Task: estimate the r2SCAN meta-GGA result for a neutral Sr monovacancy (V_Sr) in SrCu₃O₄ (strontium copper oxide) in Cmmm (32-atom cell, from the pure elements) (remark: doubtful).
Answer: formation enthalpy 7.21 eV